Calculated properties

## Ga6N5Sb (Pm, #6), neutral nitrogen vacancy (V_N) (site 5 of 5), 24-atom simulation cell
DFT (r2SCAN) results
mean density of states in a window of roughly ±0.4 eV centred on E_F: 0.084 states/eV per atom

## Mo3S6Se2V (Pm, #6), neutral selenium-on-sulfur antisite defect (Se_S) (site 2 of 6), 24-atom simulation cell
HSE06+D3(BJ) results
remark: doubtful: the cells may be in different spin or electronic states, so their differences needn't come from the stated change
mean density of states in a window of roughly ±0.4 eV centred on E_F: 0.193 states/eV per atom

## Ca2PdZn7 (P-4m2), neutral B interstitial, 30-atom cell
DFT (r2SCAN) results
mean density of states in a window of roughly ±0.4 eV centred on E_F: 0.396 states/eV per atom

## TaSe3 (P21/m)
rev-vdW-DF2 results
mean density of states in a window of roughly ±0.4 eV centred on E_F: 0.189 states/eV per atom

## Pd9Te16N2 (P1), middle pair
N12 results
mean density of states in a window of roughly ±0.4 eV centred on E_F: 0.484 states/eV per atom

## NbO3Sr (R-3c, #167), neutral oxygen vacancy (V_O), 40-atom simulation cell
DFT (PBEsol) results
mean density of states in a window of roughly ±0.4 eV centred on E_F: 0.304 states/eV per atom

## NOZr6 (R-3, #148), neutral nitrogen vacancy (V_N), 32-atom simulation cell
hybrid DFT (HSE06) results
mean density of states in a window of roughly ±0.4 eV centred on E_F: 0.426 states/eV per atom

## As2MgPd7Sb2 (C2/m, #12)
HISS results
mean density of states in a window of roughly ±0.4 eV centred on E_F: 0.351 states/eV per atom

## Au6Pd5 (C2/m, #12), substitutional cadmium on the palladium site (Cd_Pd) (next to 6 Au and 6 Pd), sublattice concentration 1/15
hybrid DFT (HSE06) results
mean density of states in a window of roughly ±0.4 eV centred on E_F: 0.336 states/eV per atom

## AgBaZn2 (R3m, #160), neutral zinc vacancy (V_Zn) (site 1 of 2), 32-atom simulation cell
DFT (r2SCAN) results
mean density of states in a window of roughly ±0.4 eV centred on E_F: 0.570 states/eV per atom

## Al5NiTi (R3m, #160), substitutional tantalum on the titanium site (Ta_Ti), sublattice concentration 1/4
r2SCAN+SOC results
mean density of states in a window of roughly ±0.4 eV centred on E_F: 0.469 states/eV per atom

## Au4In3Sn3 (P3m1, #156), substitutional platinum on the gold site (Pt_Au) (site 4 of 4), 25% Pt substitution
hybrid DFT (HSE06) results
mean density of states in a window of roughly ±0.4 eV centred on E_F: 0.295 states/eV per atom

## Ba2Pd4ScSn3 (P-4m2, #115)
GAM results
mean density of states in a window of roughly ±0.4 eV centred on E_F: 0.673 states/eV per atom

## PtSSe (P3m1, #156), neutral platinum-on-selenium antisite defect (Pt_Se) (site 2 of 3), 36-atom simulation cell
r2SCAN+rVV10 results
mean density of states in a window of roughly ±0.4 eV centred on E_F: 0.071 states/eV per atom

## Ba2Pd4CuSn3 (P-4m2)
rev-vdW-DF2 results
mean density of states in a window of roughly ±0.4 eV centred on E_F: 0.574 states/eV per atom

## Ge2PdPt3 (Pmc21, #26)
DFT (PBEsol) results
mean density of states in a window of roughly ±0.4 eV centred on E_F: 0.199 states/eV per atom
VRH shear modulus G: 33.33 GPa
Hill-averaged Young's modulus: 94.66 GPa
Hill-averaged Poisson ratio: 0.420
polycrystalline longitudinal elastic wave velocity v_l: 3.990 km s⁻¹
speed of sound (shear waves, polycrystal): 1.482 km s⁻¹

## Ag2F8GaNi (Cmmm, #65)
r2SCAN+rVV10 results
mean density of states in a window of roughly ±0.4 eV centred on E_F: 0.321 states/eV per atom
spin polarisation in the vicinity of the Fermi level: 50.24 %
maximum atom-resolved spin moment: 1.543 μ_B

## Al3Pt2 (P-3m1, #164)
rev-vdW-DF2 results
mean density of states in a window of roughly ±0.4 eV centred on E_F: 0.190 states/eV per atom

## AlTa2W (P4/mmm, #123), substitutional germanium on the aluminum site (Ge_Al), sublattice concentration 1/8
r2SCAN+SOC results
mean density of states in a window of roughly ±0.4 eV centred on E_F: 0.503 states/eV per atom

## C3MoSi2 (P63mc, #186)
LAK results
mean density of states in a window of roughly ±0.4 eV centred on E_F: 0.282 states/eV per atom

## Sc5Pd2As (Fmmm), neutral Pd vacancy, 32-atom cell
DFT (r2SCAN) results
mean density of states in a window of roughly ±0.4 eV centred on E_F: 0.888 states/eV per atom

## Fe2O3 (ferric oxide) (R-3c, #167), substitutional tungsten on the iron site (W_Fe), sublattice concentration 1/16
DFT (PBEsol) results
mean density of states in a window of roughly ±0.4 eV centred on E_F: 0.760 states/eV per atom
spin polarisation in the vicinity of the Fermi level: -36.08 %
total magnetization of the cell: 32.51 μ_B
maximum atom-resolved spin moment: 3.201 μ_B

## In2OSc2Y2 (I4/mmm, #139)
DFT (r2SCAN) results
mean density of states in a window of roughly ±0.4 eV centred on E_F: 0.507 states/eV per atom

## AuHf4Rh (P4/mmm, #123), substitutional yttrium on the hafnium site (Y_Hf) (13-fold site), sublattice concentration 1/16
DFT (PBEsol) results
mean density of states in a window of roughly ±0.4 eV centred on E_F: 0.691 states/eV per atom

## Fe2Co3 (P-6m2), Ir substituting for Co (site 4 of 4), 16.7% Ir
DFT (r2SCAN) results
mean density of states in a window of roughly ±0.4 eV centred on E_F: 0.977 states/eV per atom
spin polarisation in the vicinity of the Fermi level: -61.42 %
total magnetization of the cell: 20.62 μ_B
maximum atom-resolved spin moment: 2.889 μ_B

## NbVW (Imma, #74), neutral tungsten vacancy (Vac_W), 36-atom simulation cell
SOGGA11 results
mean density of states in a window of roughly ±0.4 eV centred on E_F: 0.810 states/eV per atom

## AlB2-type MgB2 (P6/mmm), Bi substituting for Mg, 6.25% Bi
DFT (PBEsol) results
mean density of states in a window of roughly ±0.4 eV centred on E_F: 0.220 states/eV per atom

## Ba3ScNb2O9 (P-3m1), neutral Nb vacancy, 30-atom cell
hybrid DFT (HSE06) results
mean density of states in a window of roughly ±0.4 eV centred on E_F: 0.400 states/eV per atom

## BaAg6In6 (C2/m), neutral Ba-on-In antisite (site 3 of 3), 26-atom cell
hybrid DFT (HSE06) results
mean density of states in a window of roughly ±0.4 eV centred on E_F: 0.301 states/eV per atom

## CsGaP (Immm, #71), substitutional germanium on the phosphorus site (Ge_P), sublattice concentration 1/10
HSE03 results
mean density of states in a window of roughly ±0.4 eV centred on E_F: 0.194 states/eV per atom

## GaLaNPd (P4/nmm, #129), neutral nitrogen vacancy (V_N), 32-atom simulation cell
hybrid DFT (HSE06) results
mean density of states in a window of roughly ±0.4 eV centred on E_F: 0.307 states/eV per atom

## C5HfTa2V2 (R3m, #160)
DFT (r2SCAN) results
mean density of states in a window of roughly ±0.4 eV centred on E_F: 0.356 states/eV per atom